First-principles data

Formula, Symmetry, Case, Functional, Remark, Result
Hf substituting for Si near the interface between HfO2 and Si(001), -, "1.3 Å into the Si from interface 2, the lower (001) face of Si against HfO2, at a site bonded to 4 Si, Fermi level at the VBM of Si, against hcp Hf and Si", r2SCAN meta-GGA, one site in one model; includes a wider rearrangement of the stack; its depth differs with its charge; not checked against measurements, formation energy (q = +1) 1.95 eV
4H-SiC, -, "P-on-C substitution next to a F-on-C substitution, 4H polytype, charge +1, spin 1/2, on the quasi-cubic site of C and the quasi-cubic site of C, about C1 symmetry, nucleus: Si with 3 C at 1.86 to 1.88 Å, with the most spin", HSE06 hybrid DFT, the isotropic part lacks core polarization, eigenvalue of A(²⁹Si) closest to zero -327 MHz; intermediate-magnitude principal value of the ²⁹Si hyperfine tensor -330 MHz; silicon-29 hyperfine interaction along the principal axis of strongest coupling -494 MHz
amorphous In-Zn oxide (In:Zn = 1:2), -, "O atom (bonded to 2 In and 2 Zn at 1.90 to 2.42 Å), defect-free, quenched sample 7", LAK on r2SCAN geometries, such values missed their lab check; a learned potential made the glass, ¹⁷O NMR quadrupolar coupling parameter C_Q -2.12 MHz
α-cristobalite SiO2(101) slab bearing 4.9 single silanols (≡Si-OH) per square nanometer of surface, -, "gain peak (mostly the O-H stretch of OH bonded to Mg and Si) in the infrared difference spectrum (after less before, reacting groups only, field normal to the surface, 20 cm-1 line width) of the step O-SiMe3* + MgCp2 → O-Mg(C5H5)* + Si(C5H5)Me3 (earlier: SiMe3(NMe2) binds at O-H and loses NMe2 as HNMe2), 1.6 nm² supercell", r2SCAN+rVV10, such values missed their lab check in r2SCAN+rVV10; the product may have lower forms, harm. freq. 3754 1/cm
β-Ga2O3, C2/m, "Al on Ga's site next to Li on Ga's site, charge -1, spin 1/2, on the Ga site with 4 O at a mean 1.84 Å and the Ga site with 6 O at a mean 2.00 Å, about C1 symmetry, nucleus: Li with 4 O at 1.83 to 2.05 Å, part of the defect, 2.05 Å from the atom with the most spin", DD-PBE0 on HSE06 geometries, -, ⁷Li Fermi contact coupling A_iso -2.48 MHz; anisotropic ⁷Li hyperfine constant b (A∥ = a + 2b) 2.91 MHz; quadrupole coupling constant χ(⁷Li) -0.18 MHz; atomic spin population (Voronoi partitioning) -0.001 electrons
polar Pca2₁ Hf0.5Zr0.5O2 containing Be on 3.12% of cation sites together with compensating O-site vacancies on 1.56% of O sites, -, "(001) layer under equibiaxial strain of 0%, one Zr16Hf15BeO63 special quasi-random cell, domain-wall-free switching with interchange of spacer and polar sublayers", DFT-LDA, not checked against measurements, "switching barrier Eb 45.4 meV per formula unit; energy offset of the reversed-polarization state from the starting state, without dopant migration 6.0 meV per formula unit; switched charge density along c divided by two (Ps) 49.9 μC cm⁻²"
FeF3(01-12) at its fivefold site, -, "reaction Fe* + 3 F* + 3 Sn(acac)2(g) → Fe vacancy + Fe(acac)3(g) + 3 SnF(acac)(g) at a top Fe atom (originally bonded to 5 F), 1.33 nm² cell", rev-vdW-DF2//r2SCAN+rVV10, r2SCAN+rVV10 missed its lab check on which materials etch; another spin state is close in energy, overall reaction energy per atom removed 2.21 eV
amorphous InGaZnO4, -, "Ga atom (bonded to 4 O; to 5 O without the defect; 2.29 Å from the defect) at an O vacancy (charge +2; the missing O was bonded to 2 In and 2 Ga; nearest metals In at 2.2 Å, Ga at 2.3 Å, Ga at 2.4 Å, In at 2.7 Å and Ga at 3.3 Å)", LAK on r2SCAN geometries, such values missed their lab check; a learned potential made the glass, ⁷¹Ga quadrupole coupling constant (C_Q) 11.2 MHz
surface reaction CH3CH2OH(ads) → CH3CHOH(ads) + H(ads) on Cp-covered Ru(0001) (1.9 Cp nm⁻²), -, 1.59 nm² surface supercell, harmonic transition-state theory on r2SCAN+rVV10//rev-vdW-DF2, the same calculation in rev-vdW-DF2 missed its lab check on clean surfaces' barriers; any barrier to entering the layer is left out, "log10 of the reactive sticking probability at 300 °C, assuming no blocking by the layer -2.2"
RuSi, No. 221, "vacancy-mediated migration of Ir, Si-site substitutional–vacancy pair, vacancy also on the Si site", PBEsol on r2SCAN geometries, not checked against measurements, "vacancy–solute binding energy, positive for attraction 0.11 eV"
"hydroxyl-terminated α-Al2O3(0001) (bridging OH, 15.3 nm⁻²)", -, "ordered monolayer of the aminosilane C16H34F3NSi (O-H* + R-SiMe2(NMe2) → O-SiMe2R* + HNMe2, R = 12,12,12-trifluorododecyl)", r2SCAN+rVV10 on rev-vdW-DF2 geometries, this kind of calculation missed its lab check, "surface coverage that minimizes the energy per molecule (out of 2.04, 2.56 and 3.41) 2.04 molecules/nm²"
BN, No. 216, "C-on-N substitution next to a Be-on-B substitution, charge -1, spin 1/2, about C3v symmetry, nucleus: C with 3 B at 1.55 Å and 1 Be at 1.82 Å, part of the defect and with the most spin", r2SCAN on HSE06 geometries, in a test radical the isotropic part was over 25% off the all-electron value, isotropic ¹³C hyperfine coupling constant 78.1 MHz; ¹³C anisotropic hyperfine parameter b (A∥ = a + 2b) 63.2 MHz
gas-phase dissociative electron attachment e⁻ + Fe(chd)(CO)3 → Fe(chd)(CO)2⁻ + CO, -, "chd: 1,3-cyclohexadiene", B2GP-PLYP-D3(BJ)//ωB97X-D3(BJ), not checked against measurements; the double hybrid and the other functionals disagree; spin-contaminated, thermochemical onset at 0 K 1.82 eV
a-InZnO (In:Zn = 1:3), -, "In atom (bonded to 5 O; 2.94 Å from the defect) at an O vacancy holding one H (charge -1; as H on metal; the missing O was bonded to 1 In and 3 Zn; nearest metals In at 1.5 Å, Zn at 1.8 Å, Zn at 1.9 Å, Zn at 2.2 Å and In at 3.3 Å)", r2SCAN meta-GGA, "not checked against measurements; a learned potential made the glass; it may ionize in a larger cell; metals trap two of the electrons, and in HSE06 such forms are almost never as stable as charge +1; without the cell's charged background, about 0.2 eV higher per unit of positive charge; with the core hole its sign may differ", "initial-state In 1s core-level binding energy shift relative to the In average in the defect-free film 0.27 eV; initial-state contribution to the In 1s binding energy shift, referenced to the same atom with no defect present -0.03 eV"
non-crystalline In–Ga–Zn oxide with [In]:[Ga]:[Zn] = 1:2:1, -, "Zn atom (bonded to 4 O at 1.91 to 2.12 Å), pristine structure from quench run 5", r2SCAN with semicore states, "such values missed their lab check; a learned potential made the glass; the sign means little, as η is near 1", electric quadrupole interaction constant C_Q(⁶⁷Zn) 20.9 MHz
ferroelectric orthorhombic HfO2, -, "In-on-Hf substitution, spin-polarized, total moment 1 μB at charge state 0 and 0 μB at charge state -1", DD-r2SCAN, "the same atoms are lower as another defect; from an extrapolated curve; such barriers missed their lab check, and real ones can be far lower", "classical barrier to hole trapping by the defect in charge state -1, from configuration-coordinate curves 0.00 eV; Marcus barrier for hole capture in charge state -1 0.01 eV"